Calculated properties

crystal; space group; system; functional; result
tetragonal RuPt12Pd3; No. 123; Ga_Pt (site 3 of 5), 1 in 24; DFT (PBEsol); "a 3.890 Å; c lattice constant 15.62 Å; avg. dopant–NN distance (12 neighbors) 2.751 Å; relative variation of the volume per atom -0.208 %"
hexagonal AuInBi; No. 186; -; DFT (PBEsol); formation enthalpy -0.08 eV atom⁻¹